Simulation summary

crystal  symmetry  theory  result
NaYI4O12  Cc, #9  r2SCAN  electronic contribution to the dielectric constant 3.83
cesium thallium oxide CsTlO2  R-3m, #166  r2SCAN  electronic contribution to the dielectric constant 2.71; wavenumber of the lowest optical phonon at the Γ point 52 cm-1; wavenumber of the highest vibrational mode at the Brillouin zone center with TO–LO splitting 765 cm-1
Na2MgF4  Cmmm  r2SCAN  electronic contribution to the dielectric constant 1.73; lowest optical phonon frequency 106 cm-1; wavenumber of the highest vibrational mode at the Brillouin zone center with TO–LO splitting 569 cm-1; frequency ω for in-phase motion of sodium and its periodic copies 223 cm-1
strontium hexafluorosilicate  Fm-3m, #225  r2SCAN  electronic contribution to the dielectric constant 1.74; wavenumber of the lowest optical phonon at the Γ point -30 cm-1; wavenumber of the highest vibrational mode at the Brillouin zone center with TO–LO splitting 822 cm-1